DFT results

| Formula | Space group | Method | Energy of formation [eV per atom] |
|---|---|---|---|
| Ca2 O3 V1 | Immm | r2SCAN+U | -2.88 |
| Mo3 Se2 Te6 W1 | P-6m2 | r2SCAN+rVV10 | -0.36 |